Calculated properties

We ran HSE06 hybrid DFT on Zn2SnSiSb3P in P1 and found that its density is 5.151 g/cm³, its mean distance to the nearest neighbour is 2.464 Å, its lattice constant a is 6.018 Å, its lattice constant b is 6.050 Å, its lattice constant c is 7.291 Å and its mean distance from P to its 4 nearest neighbours is 2.415 Å.